Simulation summary

Within r2SCAN, Al on Si's site in TiSi2 [Fddd] (with a the shortest axis and c the longest) is found to have a relaxation volume (192-site supercell) of 3.8 Å³, a distance from the defect atom to the nearest Si atom of 2.55 Å and a Bader charge of the Al defect atom of 0.98 e.

Within r²SCAN on HSE06 geometries, the In vacancy in InGaZnO4 [P2/m, #10] (Ga and Zn ordered in rows, charge 0, spin 1/2, on the In site with 6 O at a mean 2.19 Å, about C1 symmetry, nucleus: O with 1 O at 1.31 Å, 1 Zn at 2.22 Å and 1 In at 2.39 Å, 1.31 Å from the atom with the most spin) (remark: the state is in doubt; the sign means little, as η is near 1) is found to have a quadrupole coupling eQVzz/h of ¹⁷O of -14.2 MHz.

Within RPBE//r²SCAN+rVV10, the reaction phenol → C6H5O* + H* (by C-H scission) on bare Mo(110) (1.12 nm² cell) (remark: r2SCAN+rVV10 missed its lab check on barriers) is found to have an activation barrier (from the adsorbed state) of 0.93 eV and a transition-state energy (relative to the separated reactants) of 0.05 eV.

The O vacancy in hafnon (HfSiO4) (charge -1, spin 1/2, about Cs symmetry, nucleus: O with 1 Si at 1.63 Å and 2 Hf at 2.11 to 2.22 Å, 2.22 Å from the atom with the most spin) was studied in r²SCAN on HSE06 geometries (remark: this charge is never the stable one; in a test radical the isotropic part was over 25% off the all-electron value), where its isotropic ¹⁷O hyperfine coupling a equals -16.1 MHz and its axial ¹⁷O hyperfine coupling b (A∥ = a + 2b) equals -2.45 MHz.

Within RPBE at r²SCAN's lattice, the complex formed by an O interstitial and a H interstitial in ordered Hf0.5Zr0.5O2 [Pc, #7] (polar orthorhombic phase, Hf and Zr in alternate (001) planes, charge -1, at a 3-fold site of O, C1 symmetry, local vibrational mode: the 3rd highest of 3 found about its light atoms, a bend or wag of H across its bond to O) (remark: further local modes may be missing) is found to have a harmonic wavenumber of 902 cm-1.

One Xe atom in fluorosilicate glass (SiOF) with 7% F (modelled as Si36F8O68) (at one cell's lowest site, centred 3.3 Å from the nearest atom of the undisturbed glass, closest contact Xe to F 3.36 Å) was studied in r²SCAN+rVV10 (remark: not checked against measurements; the glass is a bond-switching model), where its solution energy (from the free gas, negative if bound) equals -0.34 eV and its zero-point correction to the solution energy equals 0.01 eV.

Within RPBE on rescaled r²SCAN geometries, a suspended 0.6 nm diameter [100]-oriented nanowire of CoSi2 [Fm-3m, #225] (Co4Si8 per period, 12 atoms in total) (remark: partly reconstructed from the ideal cut) is found to have a largest atomic magnetic moment of 0.78 μB, a lowest atomic magnetic moment (negative if opposed to the largest) of -0.01 μB and a net sum of the atomic magnetic moments (per 12-atom cell) of 1.19 μB.

an isolated neutral Cu–Br atom pair (lowest state found, referenced to the free atoms) was studied in scalar-relativistic Hartree-Fock (remark: not checked against measurements), where its interaction energy (2 Å apart) equals -1.568 eV.

Within r²SCAN+rVV10, polar orthorhombic (Pca21) Hf0.5Zr0.5O2 ((111) film at -2% biaxial strain, one quasi-random Hf16Zr16O64 cell, uniform polarization reversal with the polar and spacer layers swapping roles) (remark: not checked against measurements) is found to have a switching barrier of 49.1 meV per formula unit, a spontaneous polarization (half the charge switched along c) of 57.6 μC/cm² and a spontaneous polarization (normal to the film) of 34.4 μC/cm².

Within ωB97X-D3(BJ), gaseous NbH2⁻ (quintet, anion of: niobium dihydride) is found to have a harmonic wavenumber (mode 1 of 3 in ascending order) of 445 cm-1, a harmonic wavenumber (mode 2 of 3 in ascending order) of 1377 cm-1 and a harmonic wavenumber (mode 3 of 3 in ascending order) of 1460 cm-1.

polar orthorhombic Hf0.5Zr0.5O2 with Ce substituting for 6.25% of the cations ((001) layer strained biaxially by -3%, random alloy modelled by a single Hf15Zr15Ce2O64 SQS, no domain walls, long axis as 1 and polarization direction as 3, fluorite taken as the nonpolar reference) was studied in PBEsol (remark: not checked against measurements; functionals disagree widely), where its piezoelectric constant e33 equals -0.58 C/m².

Within optB88-vdW//rev-vdW-DF2, CH3C(C)C(C)CH* dissociation into CH3CC* and CHCC* on Ru(10-11) (remark: the same calculation in rev-vdW-DF2 missed its lab check) is found to have an activation barrier from the adsorbed reactant of 0.81 eV.

Within LAK on r²SCAN geometries, the 32 In atoms in non-crystalline In–Ga–Zn oxide with [In]:[Ga]:[Zn] = 4:2:3 (non-defective cell, melt-quench realization 4) (remark: such values missed their lab check, which had only other elements; a learned potential made the glass) is found to have a mean size of the quadrupole coupling C_Q of ¹¹⁵In (over all) of 207 MHz, a mean size of the quadrupole coupling C_Q of ¹¹⁵In (over the 14 bonded to 5 O) of 221 MHz and a mean size of the quadrupole coupling C_Q of ¹¹⁵In (over the 17 bonded to 6 O) of 197 MHz.

The complex formed by a H interstitial and In-site Zn in bixbyite In2O3 (charge +1, spin 1/2, on the In site with 6 O at a mean 2.19 Å, about C1 symmetry, nucleus: In with 6 O at 2.15 to 2.26 Å, 2.26 Å from the atom with the most spin) was studied in r²SCAN on HSE06 geometries, where its quadrupole coupling eQVzz/h of ¹¹⁵In equals 156 MHz and its net spin on the atom (in its Voronoi cell) equals -0.005 electrons.

the reaction Ta((CH3)3CN)(N(CH3)2)2(NH)* → Ta((CH3)3CN)(HN(CH3)2)(N(CH3)2)N* on N-terminated ε-TaN(10-11) was studied in harmonic transition-state theory on r²SCAN+rVV10//rev-vdW-DF2 (remark: the same calculation in rev-vdW-DF2 missed its lab check on barriers), where its log10 of the forward rate constant in s⁻¹ (200 °C) equals 1.7, its log10 of the forward rate constant in s⁻¹ (300 °C) equals 3.8, its log10 of the forward rate constant in s⁻¹ (400 °C) equals 5.3 and its log10 of the backward rate constant in s⁻¹ (300 °C) equals 4.0.

Within harmonic transition-state theory on RPBE//rev-vdW-DF2, the reaction Ru(Me-amd)(CO)2* → Ru(Me-amd)(CO)* + CO* on Ru/Si-terminated CsCl-type RuSi(110) (Me-amd: N,N'-dimethylacetamidinate) is found to have a log10 of the forward rate constant in s⁻¹ (200 °C) of 9.5, a log10 of the forward rate constant in s⁻¹ (300 °C) of 10.4, a log10 of the forward rate constant in s⁻¹ (400 °C) of 11.1 and a log10 of the backward rate constant in s⁻¹ (300 °C, per site at unit coverages) of 7.7.

Within RPBE-D3//r²SCAN+rVV10, TiCl4 adsorbed on bare tetragonal SrTiO3(001), TiO2-ended (coverage 0.83 per nm², reacted: split into Ti (on O and Sr) and 4 × Cl (on Ti), 4 Ti-Cl bonds opened) (remark: not checked against measurements; the real surface's reconstruction is left out; other products may be lower) is found to have a reactive adsorption energy from the gas (negative if exothermic) of -3.43 eV.

Ga-site Cu in monoclinic Ga2O3 (charge 0, spin 1, on the Ga site with 6 O at a mean 2.00 Å, about Cs symmetry, nucleus: Cu with 6 O at 1.94 to 2.05 Å, part of the defect and with the most spin) was studied in HSE06 (remark: not checked against measurements), where its quadrupole coupling eQVzz/h of ⁶³Cu equals 4.97 MHz and its field-gradient asymmetry η equals 0.76.

Within r2SCAN, the coincidence interface of C54 TiSi2(001) with Ru(0001) (matched at 1:3 surface cells, rotated by 29.9°, Ru strained by 2% and 1.4%, with a the shortest axis and c the longest) (remark: not checked against measurements; an idealized interface) is found to have a work of cleaving inside the TiSi2, leaving its interfacial layer attached of 3.43 J/m².

The reaction NH3(g) → NH2* + H* (dissociative adsorption) at the two atoms of one dimer (bare Ge and bare Ge) on otherwise H-covered Ge(001)-2×1 (2.56 nm² cell) was studied in rev-vdW-DF2//r²SCAN+rVV10 (remark: r2SCAN+rVV10 missed its lab check on barriers), where its activation barrier (from the adsorbed state) equals 1.27 eV, its transition-state energy (relative to the separated reactants) equals 0.29 eV and its reverse barrier equals 1.06 eV.

Within rev-vdW-DF2//r²SCAN+rVV10, the reaction [C4H9O3P]H* + MoO2Cl2 → [C4H9O3P]MoO2Cl* + HCl at a full inhibitor layer of butylphosphonic acid (bound by BuPO3H2 + OH* → PC4H10O3* + H2O; 5.4 per nm²), less one molecule per cell, on amorphous Al2O3 with 7.2 OH per nm² (1.11 nm² cell) (remark: not checked against measurements; one patch of a glass that a learned potential made; the reference layer relaxed to a lower form; the slab has a lower form) is found to have a reaction energy (from the separated reactants to the adsorbed products) of -0.20 eV and a reaction energy (from the separated reactants to the separated products) of -0.23 eV.

Sc-substituted wurtzite GaN (37.5% cation-site substitution) (unstressed, one Ga30Sc18N48 SQS, uniform polarity inversion across the flat-layer hexagonal state) was studied in r2SCAN, where its spontaneous polarization (half the charge switched along c) equals 114.5 μC/cm².

Within optB88-vdW//rev-vdW-DF2, the elementary step (CH3)2NNH2* → N(CH3)2* + NH2* on the Mo/N termination of β-Mo2N(001) (remark: not checked against measurements) is found to have a reaction energy (each species adsorbed separately) of -1.86 eV.

Within r²SCAN+rVV10, monoclinic (P21/c) ZrO2 with Gd on 6.25% and Ce on 3.12% of cation sites and compensating vacancies on 1.56% of O sites (zero stress, one Zr29Gd2CeO63 special quasirandom structure (SQS)) is found to have an effective coordination number of Gd of 6.7, a mean bond length of Gd of 2.299 Å, an effective coordination number of Zr of 6.6, a mean bond length of Zr of 2.142 Å, an effective coordination number of Ce of 6.0 and a mean bond length of Ce of 2.250 Å.

Within LAK on r²SCAN geometries, an O atom (bonded to 4 In at 2.09 to 2.28 Å) in amorphous ternary oxide containing indium and gallium in a mole ratio of 2 to 1 (non-defective cell, melt-quench realization 1) (remark: such values missed their lab check; a learned potential made the glass) is found to have a quadrupole coupling C_Q of ¹⁷O of 1.77 MHz.

Within HSE06 on r²SCAN+rVV10 geometries, polar orthorhombic HfO2 (space group 29) with cation-site Ba at 3.12% and compensating O vacancies on 1.56% of the O sublattice (biaxially strained (-3%) (001) film, single Hf31BaO63 SQS, coherent polarization reversal through the tetragonal structure) (remark: not checked against measurements) is found to have a switching barrier of 98.8 meV per formula unit.

Within r2SCAN, a Cu interstitial in wurtzite InN [P6_3mc, #186] is found to have a Bader charge of the Cu atom (defect charge +1) of 0.42 e.

(Na, Al)-codoped w-ZnO with Na on 4.17% and Al on 4.17% of cation sites (zero stress, one Zn44Na2Al2O48 special quasirandom structure (SQS)) was studied in r²SCAN+rVV10, where its mean Born effective charge of O (perpendicular to c) equals -2.05 e and its mean Born effective charge of O (along c) equals -2.10 e.

Perfect 60° dislocation with an interstitial B at its core, in Si [Fd-3m, #227] (Burgers vector 1/2⟨110⟩, line along ⟨110⟩, glide plane (111), core structure: glide set, with a 5/7 ring and its core atoms paired along the line, one defect per 15.4 Å of line) was studied in r2SCAN (remark: this method missed its lab check), where its binding energy to the dislocation (positive if they attract, Fermi level 0.21 eV above the valence band) equals 1.95 eV and its binding energy to the dislocation (positive if they attract, Fermi level 0.34 eV above the valence band) equals 2.21 eV.

bond cleavage in isolated SnH(NH2)2⁻ giving SnH(NH2)⁻ + NH2 was studied in ωB97M-V//ωB97X-D3(BJ) (remark: not checked against measurements), where its dissociation energy at 0 K equals 2.94 eV.

CH3 adsorbed on hydroxylated monoclinic HfO2(-111), with 2.3 terminal OH and 2.3 bridging OH per nm² (coverage 0.76 per nm², intact) was studied in r²SCAN+rVV10 (remark: not checked against measurements), where its adsorption energy (negative if bound) equals -0.51 eV.

N substituting for C at the C-core Lomer edge dislocation in SiC [F-43m, #216] (Burgers vector 1/2⟨110⟩, line along ⟨110⟩, glide plane (001), core structure: 5/7 ring, one defect per 12.3 Å of line) was studied in r2SCAN (remark: this method missed its lab check in Si; the crystal between the cell's cores is strongly sheared), where its binding energy to the dislocation (positive if they attract, charge +1) equals 0.95 eV.